Simulation summary

- rhombohedral ordered GaP₀.₆As₀.₂Sb₀.₂ (R3m): PET-MAD-S 1.6 (machine-learned potential) bulk modulus B 68 GPa
- Ba4Cu3Au (P-6m2): HSE bulk modulus B 17 GPa